Simulation summary

With PBEsol ΔSCF on r²SCAN geometries, we obtain for a Ni interstitial defect in zinc blende gallium monoarsenide (space group F-43m) (charge 0, atom: As with 1 Ni at 2.39 Å and 4 Ga at 2.44 to 2.52 Å, 2.4 Å from the defect) (remark: such values missed their lab check; one k-point can split like atoms by about 0.3 eV) a ΔBE(As 3d) vs. defect-free bulk of -0.04 eV.